Computed values

We ran transition-state theory on HSE06-D3(BJ)//r²SCAN+rVV10 on MoCl5 adsorbed on (101) face of α-cristobalite (SiO2) bearing 4.9 NH2 groups per square nanometer (at a gas pressure of 10 Pa, in a 1.63 nm² simulation cell) (remark: not checked against measurements; the slab has a lower form; the surface is metastable, as it has a lower form) and found that its log10 of the equilibrium fractional coverage by the intact molecule at 250 °C, ignoring reactions is 0.0.
When an O atom (bonded to 1 In, 1 Ga and 2 Zn; 2.43 Å from the defect) at interstitial H (charge -1; as H on metal; nearest metals Zn at 1.7 Å, In at 1.9 Å, Zn at 2.6 Å, Zn at 3.4 Å and Ga at 3.4 Å) in amorphous InGaZnO4 is calculated with DFT-r2SCAN (remark: such values missed their lab check; a learned potential made the glass; usually not the lowest form at this charge), the C_Q(¹⁷O) is -1.99 MHz and the asymmetry parameter η of the electric field gradient tensor is 0.77.